Calculations on HfIrCuAl (space group F4̄3m) with DFT (r2SCAN) yield a phonon-limited resistivity at 300 K of 55.3 μΩ cm.
Calculations on Pb₂SnSe₃ (space group P3̄m1) with PET-OMAD-S (machine-learned potential) yield a bulk modulus of 47 GPa.
Calculations on Ba₃Lu₂O₆ (space group I4/mmm) with hybrid DFT (HSE06) yield a computed smallest direct gap of 3.888 eV.
Calculations on Co₂NiSi₃ (space group C2/m) with HISS+SOC yield a density of states within about 0.2 eV of the Fermi level of 0.284 states/eV per atom.
Calculations on RbBaCO₃F (space group P6̄m2) with DFT (r2SCAN) (remark: doubtful) yield a hole mass (harmonic mean over directions) of 5.272 m_e.
Calculations on Mg₄ZrSnO₈ (space group P2/m) with rigid-ion Morse (force field) yield a bulk modulus of 144 GPa.
Calculations on NiPdAu₂In₈ (space group I4/mmm) with DFT (LDA) (remark: doubtful: it includes the strain energy of another functional's geometry) yield a formation energy of -0.28 eV/atom.
Calculations on CsRbCaCl₄ (space group I4mm) with rSCAN yield a volume of 34.5 Å³/atom.
Calculations on LaScCu₂ (space group Fm3̄m) with DFT (r2SCAN) yield a volume of 20.8 Å³/atom.
Calculations on Ag₂Zn₂TeO₆ (space group C2/m) (external pressure of 8 GPa) with hybrid DFT (HSE06) yield a computed smallest direct gap of 2.292 eV.
Calculations on TaNb₂Os₃Rh₆ (space group C2/m) with PET-OMAD-S (machine-learned potential) yield a volume of 14.3 Å³/atom.
With HISS, we obtain for B₃N₂As (space group P3m1) (external pressure of 4 GPa) a computed band gap of 0.00 eV.